Computed values

compound; symmetry; theory; result
C10H7ClN4; P-1; r2SCAN+rVV10 shifted to the HSE06 gap; "refractive index at long wavelengths 1.91; electronic permittivity 3.64; refractive index at 589 nm 1.99; birefringence at long wavelengths 0.568; birefringence at 589 nm 0.675; Abbe number 15"
RhIrGe₄; C2/c, no. 15; r2SCAN; "elastic constant (C44) 23.1 GPa; elastic constant (C55) 23.0 GPa; elastic constant (C66) 16.2 GPa; elastic constant (C15) -2.0 GPa; elastic constant (C25) 1.8 GPa; elastic constant (C35) 0.3 GPa"
Y₄TiSi₂O₉F₆; Cmcm, no. 63; r2SCAN shifted to the HSE06 gap; "onset of direct absorption at 1 per μm 5.22 eV; computed onset above band gap 0.64 eV; onset of direct absorption at 10 per μm 5.30 eV; direct absorption at 589 nm 0.00 per μm; efficiency of an ideal solar cell 0.5 μm thick by direct absorption 0.0 %"
Ca₂ZnIn₃; Pmm2, no. 25; r2SCAN; bulk modulus 44 GPa
Gd₃NiPdAgIn₃; P6̄, no. 174; r2SCAN; "quadrupole coupling size (Ni) 11.0 MHz; highest NQR line (Ni) 5.48 MHz; field gradient Vzz (Pd) 14.1 ×10²¹ V/m²; field gradient's asymmetry (Pd) 0.00; quadrupole coupling size (Pd) 225 MHz; highest NQR line (Pd) 67.4 MHz"
CrSi2-type niobium digermanide; -; r2SCAN; "states at the Fermi level per eV per atom of its element (Nb 4d) 0.99; states at the Fermi level per eV per atom of its element (Ge 4s) 0.033; states at the Fermi level per eV per atom of its element (Ge 4p) 0.16"
BaSrPb2O6; Pmc21; r2SCAN; "mean Bader charge (Ba) 1.59 e; mean Bader charge (Sr) 1.64 e; mean Bader charge (Pb) 2.10 e; mean Bader charge (O) -1.24 e"
MgMnI4; C2/m; r2SCAN+U+rVV10; "computed least direct gap 3.14 eV; computed band gap with spin-orbit coupling 2.95 eV"